Computed values

coesite (SiO2) [C2/c], Re substituting for Si (site 2 of 2), 1 in 8 by hybrid DFT (HSE06) (remark: doubtful) → largest single-site spin moment (m_max) 0.524 μ_B
(110)-oriented In2V2O7 surface [C2/m, #12], 5.1-Å-thick slab by hybrid DFT (HSE06) → largest single-site spin moment (m_max) 0.308 μ_B
(001)-oriented DyAgTe2 surface [P-42_1m, #113], 4.7-Å-thick slab by LDA+U → largest single-site spin moment (m_max) 4.958 μ_B
CaRuO4 [I41] by PBEsol+U → largest single-site spin moment (m_max) 0.955 μ_B